DFT results

optB88-vdW//rev-vdW-DF2 run on an adlayer of atomic F on Al-terminated RuAl(100), 1.07 nm² cell (remark: not checked against measurements; the surface itself rearranges; may be far too high, as forms that rebuild the surface were set aside) finished: E_form per adsorbate (mean, 20.5 nm⁻², F2(g) reference) = -4.01 eV, E_form per adsorbate (mean, 21.4 nm⁻², F2(g) reference) = -3.93 eV, E_form per adsorbate (mean, 22.3 nm⁻², F2(g) reference) = -3.85 eV
rev-vdW-DF2 run on adlayer of Cp on Si-terminated TiSi(210) (axes b < c < a), 0.97 nm² cell (remark: not checked against measurements; a forced packing, past saturation) finished: average formation energy per adsorbate at a coverage of 5.1 nm⁻², relative to gas-phase CH4 and H2 = 5.93 eV